Calculated properties

With r2SCAN+rVV10, from the Fermi surface, we obtain for Hg2Se2Sn (space group #166) a mean plasma frequency of 4.89 eV.

Calculations on Ni4Pt3 (space group #166) with r2SCAN, from the Fermi surface yield a mean plasma frequency of 6.52 eV.

Calculations on PtScSi (space group #62) with r2SCAN, from the Fermi surface yield a mean plasma frequency of 3.87 eV.

With r2SCAN, from the Fermi surface, we obtain for Hg2La (space group #191) a mean plasma frequency of 4.76 eV.